BiP (R3m) by PBE -> average volume per atom 26 Å3/atom
Pb2Sn2S2TeSe (Pmm2), +2% isotropic strain within the (001) plane by PBE -> average volume per atom 31 Å3/atom
novgorodovaite (CaCH2O3Cl), +1% isotropic strain within the (001) plane by r2SCAN -> E_strain 0.739 meV/atom, mean in-plane stress σ_∥ (positive = tensile) 1.371 GPa
GaAl2PAs2 (P3m1), -3.6% isotropic strain within the (0001) plane by GW (G0W0 from PBE) -> calculated minimum vertical band gap 2.510 eV